DFT results

Ra₂MgCl₆ (space group P2₁/c, monoclinic), at T = 300 K | r2SCAN+rVV10 | κ_L along a in a single 100 nm grain: 0.48 W m-1 K-1 | intragrain lattice thermal conductivity along b for a grain size of 100 nm: 0.46 W m-1 K-1 | c-axis κ_ph within one 100 nm crystallite: 0.47 W m-1 K-1
SrLaFeSnO₆ (space group Pc, monoclinic), at T = 300 K | r2SCAN+U | κ_L along a in a single 100 nm grain: 2.7 W m-1 K-1 | intragrain lattice thermal conductivity along b for a grain size of 100 nm: 2.6 W m-1 K-1 | c-axis κ_ph within one 100 nm crystallite: 2.8 W m-1 K-1
Fe₃Al₂Si₃ (space group P1̄, triclinic), at T = 600 K | r2SCAN | κ_L along a in a single 100 nm grain: 4.3 W m-1 K-1 | intragrain lattice thermal conductivity along b for a grain size of 100 nm: 4.7 W m-1 K-1 | c-axis κ_ph within one 100 nm crystallite: 4.1 W m-1 K-1
CuCr(PO4)2 (space group P21/m), at 600 K | r2SCAN+U | κ_L along a in a single 100 nm grain: 2.9 W m-1 K-1 | intragrain lattice thermal conductivity along b for a grain size of 100 nm: 3.2 W m-1 K-1 | c-axis κ_ph within one 100 nm crystallite: 3.0 W m-1 K-1
Y₂SiO₄S (space group Pbcm, orthorhombic), at T = 300 K | r2SCAN | κ_L along a in a single 100 nm grain: 2.4 W m-1 K-1 | intragrain lattice thermal conductivity along b for a grain size of 100 nm: 4.2 W m-1 K-1 | c-axis κ_ph within one 100 nm crystallite: 2.6 W m-1 K-1
Zn₃BeS₄ (space group I4̄2m, tetragonal), at T = 300 K | r2SCAN | κ_L along a in a single 100 nm grain: 6.5 W m-1 K-1 | intragrain lattice thermal conductivity along b for a grain size of 100 nm: 6.5 W m-1 K-1 | c-axis κ_ph within one 100 nm crystallite: 5.8 W m-1 K-1
InMoO₄ (space group Cmmm, orthorhombic), at T = 600 K | r2SCAN+U | κ_L along a in a single 100 nm grain: 5.9 W m-1 K-1 | intragrain lattice thermal conductivity along b for a grain size of 100 nm: 3.8 W m-1 K-1 | c-axis κ_ph within one 100 nm crystallite: 9.9 W m-1 K-1
Na2Er2O(BO3)2 (space group P21/c), at 300 K | r2SCAN | κ_L along a in a single 100 nm grain: 1.0 W m-1 K-1 | intragrain lattice thermal conductivity along b for a grain size of 100 nm: 1.6 W m-1 K-1 | c-axis κ_ph within one 100 nm crystallite: 1.5 W m-1 K-1